Computed values

When Hf3Ta7C6 [Pm] is calculated with r²SCAN, the V/N is 13.7 Å3/atom.
We ran r²SCAN on Zr8Ta3SbO26 [P1] and found that its formation enthalpy is -3.33 eV per atom.
When Ca3YO4 [P-31m] is calculated with r²SCAN, the density is 3.59 g cm⁻³, the formation energy with respect to competing phases is 127 meV atom⁻¹ and the cohesive energy (E_coh) is 5.81 eV per atom.
When InNb3S6 [P6322] is calculated with r²SCAN, the density is 4.91 g cm⁻³, the formation energy with respect to competing phases is 10 meV atom⁻¹, the cohesive energy (E_coh) is 5.13 eV per atom and the density of states at the Fermi level is 0.30 per eV per atom.
We ran HSEsol on Mg2ZnS3 [Cmc21] and found that its computed E_g is 4.11 eV.
When InPSe2S2 [P1] (start: r²SCAN) is calculated with G0W0@r²SCAN, the lowest direct QP gap from one-shot GW starting from r2SCAN is 3.49 eV and the minimum direct gap minus fundamental gap from G0W0 on top of r2SCAN is 0.18 eV.
When P2S3 [Pnn2] is calculated with HSE06, the computed E_g is 2.78 eV.
When Pd6PH2 [P4/mmm] is calculated with r²SCAN, the density is 10.13 g cm⁻³, the formation energy with respect to competing phases is 16 meV atom⁻¹, the cohesive energy (E_coh) is 3.90 eV per atom and the density of states at the Fermi level is 0.35 per eV per atom.
When BaCuO2 [Cmcm] is calculated with r²SCAN+U, the computed Kane parameter E_p for the transition across the lowest direct bandgap is 0.00 eV, the computed absorption onset relative to the band gap is 0.25 eV, the refractive-index anisotropy at 589 nm is 1.221 and the real part of the complex refractive index at 589 nm is 2.80.
When InSiPS [Pmn21] is calculated with r²SCAN+rVV10, the computed minimum vertical gap between the valence and conduction bands is 1.42 eV.
When ordered Ba0.5Ca0.5Al4 [P4/mmm] is calculated with r²SCAN, the formation enthalpy is -0.24 eV per atom.
We ran anisotropic Eliashberg theory in r²SCAN on Zr2Nb3In [P4/mmm] and found that its superconducting transition temperature from anisotropic Eliashberg theory with the r2SCAN functional is 11.2 K.
We ran r²SCAN on La3Ga3Al2SnO14 [P321] and found that its V/N is 13.1 Å3/atom.
We ran r²SCAN on La6TiRu2N9(1 0 1) [Immm] and found that its E_surf is 1.29 J/m².
We ran r²SCAN on Bi2TeS2 [R-3m] and found that its formation enthalpy is -0.35 eV per atom.
We ran r²SCAN on Ni3Pt7(1 1 -2) [C2/m] and found that its E_surf is 1.69 J/m².
When Sc5PS4 [I4/m] is calculated with r²SCAN, the V/N is 17.9 Å3/atom.
When Mo2B(1 1 2) [I4/m] is calculated with r²SCAN, the E_surf is 3.28 J/m².
We ran Meep, on r²SCAN on HfIr3H [P4/mmm] and found that its ER of the wire-grid polarizer (WGP) at 365 nm is 48.0 dB and its transmittance of the wire-grid polariser at a wavelength of 365 nm is 60 %.
When Ca2GeSi [Amm2] is calculated with r²SCAN, the computed E_g is 0.00 eV.
When NiGe2SiO7 [P21] is calculated with r²SCAN+U, the density is 4.89 g cm⁻³.
When the (121) surface of BaHfS3 [Pnma] is calculated with r²SCAN+rVV10, the E_surf is 0.84 J/m².
When CoNiBe2(1 0 0) [I4/mmm] (no spin) is calculated with r²SCAN, the E_vac − E_F is 5.04 eV.
When V2ReH(1 0 3) [I-4m2] is calculated with r²SCAN, the E_surf is 2.62 J/m².
When CaCu2O3 [Cmmm] is calculated with r²SCAN+U, the V/N is 11.9 Å3/atom.
We ran r²SCAN on Y2HfO2N2 [Pbam] and found that its V/N is 13.2 Å3/atom.
We ran r²SCAN on BePo [P63mc] (temperature: 300) and found that its c-axis phonon thermal conductivity κ_ph at T = 300 K (Boltzmann transport equation, r²SCAN meta-GGA) is 34.54 W/mK.
We ran r²SCAN+rVV10 on Li2TaO3 [Immm] and found that its computed E_g is 0.00 eV.
When the (001) surface of Be2B3C2N7 [Cm] is calculated with r²SCAN+rVV10, the E_surf is 0.21 J/m².
When the (001) surface of Tm3S4 [I4/mmm] is calculated with r²SCAN+rVV10, the E_surf is 0.91 J/m².
We ran r²SCAN on Ca11Bi2O11 [I4/mmm] and found that its spectral width of the transparent region above the lowest plasmon frequency is 0.00 eV, its energy width of the hyperbolic regime is 1.96 eV, its CIELAB chroma C*_ab is 36, its color coordinate L* is 68, its CIE a* is 9 and its color coordinate b* is 35.
When ZnAlSbTe [R3m] is calculated with HSE06, the V/N is 29.2 Å3/atom.